First-principles data

PBEsol run on hexagonal Mg2RhSn [P63/mmc, #194], point defect Au_Rh, sublattice concentration 1/8 finished: ΔE_sub = 0.14 eV
vdW-DF3-opt1 run on orthorhombic CdHg3Te4 [Pmn21, #31], point defect Bi_Te (site 2 of 3), sublattice concentration 1/16 finished: ΔE_sub = 1.16 eV
PBEsol run on cubic La5Ru3Ga2 [I213, #199], point defect Al_Ga, sublattice concentration 1/8 finished: ΔE_sub = 0.24 eV
PBEsol run on monoclinic Co3CuAl4 [P2/m, #10], point defect Pt_Cu, sublattice concentration 1/4 finished: ΔE_sub = -1.27 eV
PBEsol run on tetragonal Ba2MgZn3Si4 [P-4m2, #115], point defect In_Zn (4-fold site), sublattice concentration 1/12 finished: ΔE_sub = -0.15 eV
MS-PBEl run on trigonal Cd5Zn3S8 [P3m1, #156], point defect Ga_Cd (site 2 of 5), sublattice concentration 1/15 (remark: doubtful: it includes the strain energy of another functional's geometry) finished: ΔE_sub = 0.88 eV
r2SCAN+D3(BJ) run on monoclinic Pt2SSe2Te [Pm, #6], point defect As_Te (site 2 of 2), sublattice concentration 1/4 finished: ΔE_sub = 0.12 eV
r2SCAN+rVV10 run on Rh2CuSi [Fm-3m], Ni substituting for Cu, 1 in 8 finished: ΔE_sub = 0.29 eV